With LAK, we obtain for O in place of N in a stack of (010) monoclinic HfO2 between (001) TiN electrodes (interface 1, first electrode layer from the oxide, 5 titanium neighbours, N = 9.4×10¹³ cm⁻²) (remark: one site in one model; only its sign was checked against measurements) a shift of the electron barrier (positive if the effective work function rises) of -0.06 eV.
With rev-vdW-DF2//r²SCAN+rVV10, we obtain for the removal of one surface atom as LaBr3(g) on rearranged form of hydroxylated hexagonal La2O3(0001), with OH, after replacing 10.0 OH per nm² by Br (1.20 nm² cell) (remark: not checked against measurements; a rebuilt layer, which a real surface needn't reach; an upper bound) a removal energy (at the easiest site found, with any ligands taken from the surface) of 3.89 eV.
Calculations on HfI4 on β-Si3N4(0001) with 6.0 F and 6.0 NH per nm² (molecular adsorbate, areal density 0.67 nm⁻²) with r²SCAN+rVV10 yield a shortest nonbonded distance from adsorbate Hf to surface F of 3.19 Å and a largest change in Hf-I bond length on adsorption of 0.021 Å.
With PBEsol, we obtain for H at the coincidence interface of Cu(111) with Ru(0001) (one solute atom per 0.72 nm², matched at 13:12 surface cells, rotated by 16.1°, Ru strained by -2.7% and -2.7%) (remark: the same calculation in r2SCAN missed its lab check; an idealized interface, with no sites tried inside the Ru; the conductor would break within itself first) a Rice-Wang change in the work of separation per solute atom (negative if embrittling) (solute on the Ru fracture surface) of -0.65 eV.
With HSE06, we obtain for missing oxygen atom in a low-density amorphous InGaZnO4 network of 4.75 g/cm³ (realization no. 2 of the 168-atom cell, electron chemical potential at the CBM, atomic reference ½O2) (remark: a learned potential made the glass; not checked against measurements) a formation energy at the most stable site (charge +2) of 3.05 eV and a formation energy at the most stable site (charge 0) of 2.47 eV.
With LAK on r²SCAN geometries, we obtain for an In atom (bonded to 6 O; 3.40 Å from the defect) at an O vacancy (charge +2; the missing O was bonded to 1 In and 2 Ga; nearest metals In at 2.2 Å, Ga at 2.2 Å, Ga at 2.3 Å, In at 3.4 Å and Zn at 3.4 Å) in amorphous phase of In-Ga-Zn-O with 2:3:1 cation stoichiometry (remark: such values missed their lab check, which had only other elements; a learned potential made the glass) a quadrupole coupling C_Q of ¹¹⁵In of -244 MHz.
With PBEsol ΔSCF on r²SCAN geometries, we obtain for a complex of a substitutional B atom and a substitutional N atom (B_C–N_C) in diamond (carbon) (charge 0, atom: B with 3 C at 1.57 Å and 1 N at 1.60 Å, part of the defect) (remark: such values missed their lab check, which had only other elements) a core-level B 1s binding-energy shift (relative to B on C's site at charge -1) of 2.17 eV.
With r²SCAN, we obtain for Mg and Zr co-doped wurtzite GaN (16.7% and 16.7% of cation sites, respectively) ((0001) film, biaxial strain ε = 0%, one quasi-random cation arrangement in a Ga32Mg8Zr8N48 cell) (remark: not checked against measurements) a static permittivity perpendicular to c (at fixed strain) of 10.77 and a static permittivity along c (at fixed strain) of 13.47.
Calculations on the gas-phase dissociative ionization e⁻ + Al(vinyl)3 → Al(vinyl)2 + C2H3⁺ + 2 e⁻ with r²SCAN-D4//ωB97X-D3(BJ) (remark: not checked against measurements) yield a thermochemical threshold energy at 0 K of 12.40 eV.
Calculations on the post-reaction complex for the gas-phase silyl transfer TaCl5 + Si2Cl6 → Ta(SiCl3)Cl4 + SiCl4 (singlet state) with PBE0-D3(BJ)//ωB97X-D3(BJ) (remark: not checked against measurements) yield an enthalpy at 298 K relative to the separated reactants of 13.3 kJ/mol.
Calculations on the reaction Zn(hfac)* + Hhfac(g) → Zn(hfac)2* + H* (on O) at a top Zn atom (originally bonded to 3 O) on clean w-ZnO(10-10) (1.34 nm² surface cell) with HSE06-D3(BJ)//r²SCAN+rVV10 (remark: not checked against measurements; a state may be metastable; crowded by its periodic images) yield a reaction energy of the ligand's uptake of -1.66 eV.
With transition-state theory on HSE06-D3(BJ)//r²SCAN+rVV10 with a CCSD(T) cluster correction, we obtain for the etch step (*O)3SiF + SF4(g) → (*O)2SiF2 + *OSF3 (SF4 breaking the Si-O back bond) on OH-terminated SiO2(101) (α-cristobalite, single silanols, 4.9 OH nm⁻²) (1.63 nm² surface cell) (remark: r2SCAN+rVV10 missed its lab check on barriers) a log10 of the rate of crossing the barrier in s⁻¹ (from the gas at 1 Torr, per free site, 25 °C) of -15.7, a log10 of the rate of crossing the barrier in s⁻¹ (from the gas at 1 Torr, per free site, 250 °C) of -8.8, a log10 of the rate of crossing the barrier in s⁻¹ (from the gas at 1 Torr, per free site, 600 °C) of -4.9, a log10 of the rate constant of crossing the barrier in s⁻¹ (from the adsorbed state, 25 °C) of -12.2, a log10 of the rate constant of crossing the barrier in s⁻¹ (from the adsorbed state, 250 °C) of -2.0 and a log10 of the rate constant of crossing the barrier in s⁻¹ (from the adsorbed state, 600 °C) of 3.4.
With HSE06 on r²SCAN geometries, we obtain for an O atom (bonded to 1 In and 2 Ga; 2.65 Å from the defect) at an O vacancy holding one H (charge -1; as H on metal; the missing O was bonded to 1 In and 3 Ga; nearest metals Ga at 1.5 Å, Ga at 2.1 Å, Ga at 2.1 Å, In at 2.3 Å and In at 3.5 Å) in non-crystalline In-Ga oxide of metal composition In:Ga = 1:5 (remark: such values missed their lab check; a learned potential made the glass; metals trap two of the electrons, and in HSE06 such forms are almost never as stable as charge +1) a quadrupole coupling C_Q of ¹⁷O of 5.87 MHz.
With r²SCAN with HSE06 band edges, we obtain for Pt replacing Si (Pt_Si) in ordered Ge0.25Si0.75 (P-4m2) (ordered alloy, Wyckoff position 1c coordinated by 4 Si atoms at 2.36 Å on average) (remark: spin-orbit coupling matters here, and is left out; less sure for a partly filled d or f shell; a charge may not be stable; this method missed its lab check) a transition level above valence band (+2/+1) of 0.03 eV and a transition level below conduction band (+2/+1) of 0.89 eV.
Calculations on a Si vacancy defect (Vac_Si) in trimolybdenum silicide (Pm-3n) with r²SCAN + dilute-defect thermodynamics (remark: not checked against measurements) yield an effective formation energy at low temperature (stoichiometric crystal) of 3.03 eV.
With LAK + Boltzmann transport with a constant relaxation time, we obtain for Pd5GaAs (P4/mmm) (r2SCAN structure) (remark: the same calculation in r2SCAN missed its lab check on Hall coefficients for a constant mean free path) an ordinary weak-field Hall coefficient at 295 K (negative if electron-like) (field along a) of 7.23 ×10⁻¹⁰ m³/C, an ordinary weak-field Hall coefficient at 295 K (negative if electron-like) (field along c) of 2.69 ×10⁻¹⁰ m³/C and an ordinary weak-field Hall coefficient at 295 K (negative if electron-like) (averaged over directions) of 5.72 ×10⁻¹⁰ m³/C.
Calculations on wurtzite GaN containing 33.3 at.% lanthanum relative to total cations ((0001) film, biaxial strain ε = 0%, one quasi-random cation arrangement in a Ga32La16N48 cell) with r²SCAN+rVV10 (remark: not checked against measurements) yield a static permittivity perpendicular to c (at fixed strain) of 17.58 and a static permittivity along c (at fixed strain) of 19.72.
Calculations on WF6 + (CH3)3CNH2 → W((CH3)3CNH)F5 + HF (protonolysis, gas phase) with ωB97X-D3(BJ) yield a W-N distance (new bond in the first product) of 1.92 Å, a W-N Mayer bond order (new bond in the first product) of 1.39, a Hirshfeld charge on the W in the first product of 0.90 e, a H-F distance (new bond in the second product) of 0.93 Å and a H-F Mayer bond order (new bond in the second product) of 0.97.
Calculations on an O atom (bonded to 3 In and 1 Zn at 2.03 to 2.27 Å) in amorphous In-Ga-Zn oxide (In:Ga:Zn = 3:1:1) (defect-free, quenched sample 3) with r²SCAN (remark: such values missed their lab check; a learned potential made the glass) yield a quadrupole coupling C_Q of ¹⁷O of 3.26 MHz and a field-gradient asymmetry η of 0.61.
Calculations on polar Pca2₁ HfO2 containing Al on 6.25% of cation sites together with compensating O-site vacancies on 1.56% of O sites (film orientation (001), 0% biaxial strain, single quasi-random Hf30Al2O63 supercell, lowest unconstrained path located for switching 32 formula units) with HSE06 on r²SCAN+rVV10 geometries (remark: not checked against measurements) yield a switching barrier of 26.7 meV per formula unit.
With optB86b-vdW on r²SCAN geometries, we obtain for Ni diffusion via vacancies in ruthenium metal (P63/mmc) (Ru-site substitutional–vacancy pair, vacancy also on the Ru site) (remark: the same calculation in r2SCAN missed its lab check on differences between solutes) an activation energy of diffusion with equilibrium vacancies of 4.81 eV and an activation energy of diffusion at a fixed vacancy concentration of 1.88 eV.
With PBE0-D3(BJ)//ωB97X-D3(BJ), we obtain for the gas-phase ion-pair formation e⁻ + GaMe(SH) → Ga(SH)⁺ + CH3⁻ + e⁻ (remark: not checked against measurements) a thermochemical threshold energy at 0 K of 10.08 eV.
Calculations on silicon-doped ZrO2 in the polar Pca2_1 phase, Si on 6.25% of cation sites (film orientation (111), -1% biaxial strain, single quasi-random Zr30Si2O64 supercell, lowest unconstrained path located for switching 32 formula units) with r²SCAN+rVV10 yield a volume per cation site (at the transition state) of 33.58 Å³ and a calculated band gap (at the transition state) of 4.41 eV.
Calculations on gaseous TiF3(NH3) (name: amminetrifluorotitanium) with r²SCAN-D4//ωB97X-D3(BJ) (remark: not checked against measurements; a ground state's spin is unsure) yield an adiabatic electron affinity (the anion is in loosely held pieces) of 0.25 eV and an anion vertical detachment energy (the anion is in loosely held pieces) of 1.37 eV.